DFT results

According to r²SCAN, CuNNi$_2$Pd (space group P4/mmm, #123) has an atomic volume of 10.9 Å³ per atom.

At the r²SCAN level, CsF$_{11}$Sb$_2$ (space group P2$_1$/c, #14) shows an atomic volume of 17.1 Å³ per atom.

At the r²SCAN level, Ga$_3$LaZn (space group I4mm, #107) shows an atomic volume of 19.9 Å³ per atom.

At the r²SCAN level, CuFeGa$_2$Ir$_2$Ti$_2$ (space group P$\bar{4}$m2, #115) shows an atomic volume of 13.8 Å³ per atom.